derived from G0W0 with the Wannier-Mott model (from r²SCAN) gives LiZn2InSe4 (space group P-42m) a theoretical abs(Eg,opt − 2.5 eV) of 0.05 eV.